Compound; Theory; Minimum adsorbate–surface C–Ir distance [Å]; Longest C-C bond length in the adsorbate [Å]; Longest C-H bond length in the adsorbate [Å]
CH2CCHC adsorbed on Ir(100); rev-vdW-DF2; 1.97; 1.48; 1.11